DFT results

Formula & Space group & Functional & Result \\
\hline
K2Si2S5 & C2/c & r2SCAN+rVV10 & average Bader charge of K 0.85 e; average Bader charge of Si 2.69 e; average Bader charge of S -1.42 e \\
CaCu5-type SrPt$_5$ & - & r²SCAN & average Bader charge of Sr 1.48 e; average Bader charge of Pt -0.30 e \\
Ba$_6$Bi$_3$As & P2$_1$/c & r2SCAN+rVV10 & average Bader charge of Ba 1.26 e; average Bader charge of Bi -1.87 e; average Bader charge of As -1.93 e \\
Li$_8$Sb$_2$S & Immm & r²SCAN & average Bader charge of Li 0.87 e; average Bader charge of Sb -2.54 e; average Bader charge of S -1.86 e \\
SrLaCrO$_4$ & I4mm & r2SCAN+U & average Bader charge of Sr 1.58 e; average Bader charge of La 2.09 e; average Bader charge of Cr 1.84 e; average Bader charge of O -1.38 e \\
Ta4Nb4Tc & I4/mmm & r²SCAN & average Bader charge of Ta 0.20 e; average Bader charge of Nb 0.09 e; average Bader charge of Tc -1.16 e \\
VCo5 & Cmmm & r²SCAN & average Bader charge of V 1.05 e; average Bader charge of Co -0.21 e \\
Mn$_2$CoAu & P4/mmm & r²SCAN & average Bader charge of Mn 0.68 e; average Bader charge of Co -0.41 e; average Bader charge of Au -0.96 e \\